Simulation summary

| formula | space group | method | smallest separation between any indium atom and another atom [Å] |
|---|---|---|---|
| monoclinic indium(III) sulfide | C2/c | r2SCAN | 2.514 |